DFT results

With DD-RSH-CAM with spin-orbit coupling, we obtain for Cu2InAlSe3S (space group P1) a calculated bandgap difference (lowest direct − fundamental, DD-RSH-CAM) of 0.00 eV. With DD-RSH-CAM with spin-orbit coupling, we obtain for Ga2Al4O9 (space group C2/m) a calculated bandgap difference (lowest direct − fundamental, DD-RSH-CAM) of 0.12 eV. Calculations on NaSbTe2 (space group Fd-3m) with DD-RSH-CAM with spin-orbit coupling yield a calculated bandgap difference (lowest direct − fundamental, DD-RSH-CAM) of 0.15 eV. With DD-RSH-CAM, we obtain for AlBO3 (space group C2/c) a calculated bandgap difference (lowest direct − fundamental, DD-RSH-CAM) of 0.23 eV. With DD-RSH-CAM with spin-orbit coupling, we obtain for InAl3O6 (space group R3) a calculated bandgap difference (lowest direct − fundamental, DD-RSH-CAM) of 0.08 eV. With DD-RSH-CAM with spin-orbit coupling, we obtain for NaNbO3 (space group P212121) a calculated bandgap difference (lowest direct − fundamental, DD-RSH-CAM) of 0.00 eV. With DD-RSH-CAM with spin-orbit coupling, we obtain for ZnSiTeO6 (space group P312) a calculated bandgap difference (lowest direct − fundamental, DD-RSH-CAM) of 0.16 eV. With DD-RSH-CAM with spin-orbit coupling, we obtain for PbBAsO5 (space group P31) a calculated bandgap difference (lowest direct − fundamental, DD-RSH-CAM) of 0.17 eV. With DD-RSH-CAM with spin-orbit coupling, we obtain for Cs2LiLuCl6 (space group Fm-3m) a calculated bandgap difference (lowest direct − fundamental, DD-RSH-CAM) of 0.00 eV. With DD-RSH-CAM with spin-orbit coupling, we obtain for Pb2ZrTiO8 (space group P2/c) a calculated bandgap difference (lowest direct − fundamental, DD-RSH-CAM) of 0.15 eV. With DD-RSH-CAM, we obtain for α-Li3BN2 a calculated bandgap difference (lowest direct − fundamental, DD-RSH-CAM) of 0.55 eV. Calculations on BaCu2TeSe (space group Pnma) with DD-RSH-CAM with spin-orbit coupling yield a calculated bandgap difference (lowest direct − fundamental, DD-RSH-CAM) of 0.00 eV. Calculations on Ba2LuHfHO5 (space group Pma2) with DD-RSH-CAM with spin-orbit coupling yield a calculated bandgap difference (lowest direct − fundamental, DD-RSH-CAM) of 0.00 eV. With DD-RSH-CAM with spin-orbit coupling, we obtain for BiAsO4 (space group I41/amd) a calculated bandgap difference (lowest direct − fundamental, DD-RSH-CAM) of 0.06 eV. With DD-RSH-CAM with spin-orbit coupling, we obtain for LiGaS2 (space group P3m1) a calculated bandgap difference (lowest direct − fundamental, DD-RSH-CAM) of 0.00 eV. Calculations on CdSnP2 chalcopyrite with DD-RSH-CAM with spin-orbit coupling yield a calculated bandgap difference (lowest direct − fundamental, DD-RSH-CAM) of 0.00 eV.